When a short-circuited TiN(111)/Hf₀.₅Zr₀.₅O₂(001)/TiN(111) capacitor with a polar Pca2_1 film and Ti-terminated electrodes (8 cation planes thick, ordered alloy, rock-salt TiN strained to fit the film, abrupt single-domain model, polarization counted from cubic fluorite, with Ta in place of the metal of the electrode's first plane at its top interface, polarized away from the top interface, planes counted from the interface that the polarization points away from) is calculated with r2SCAN+rVV10 (remark: not checked against measurements; the film became distorted at an interface), the local density of states at the Fermi energy in cation plane 7 is 0.061 per eV per cation and the local density of states at the Fermi energy in cation plane 8 is 0.32 per eV per cation.
We ran r2SCAN+rVV10 on a shorted FeCAP made of (001)-oriented Pca21 Hf₀.₅Zr₀.₅O₂ and W(110) electrodes (8 cation planes thick, ordered alloy, bcc W strained to fit the film, abrupt single-domain model, polarization counted from cubic fluorite, polarized from bottom to top, with one added O atom between cation planes 1 and 2 from the bottom, one per 79 Å², neutral cell, planes counted from the interface that the polarization points away from) (remark: not checked against measurements) and found that its local density of states at the Fermi energy in cation plane 7 is 0.0090 per eV per cation and its local density of states at the Fermi energy in cation plane 8 is 0.21 per eV per cation.